First-principles data

Compound & Case & Functional & Remark & Hole capture barrier E_b (classical, CCD, initial charge state q = +2) [eV] & Marcus barrier for hole capture in charge state +2 [eV] \\
\hline
m-HfO2 & nitrogen on the oxygen site (NO), O sublattice position coordinated by 3 Hf atoms, mean separation 2.08 Å, total spin magnetization 0 μB (charge state +3), 1 μB (charge state +2), metastable state of the +2 defect & HISS & one charge is never the lowest (negative U); a lower electronic state was found; the carrier changes its orbital on the way; one vibration describes it poorly; the host also self-traps holes; such barriers missed their lab check, and real ones can be far lower & 0.07 & 0.16 \\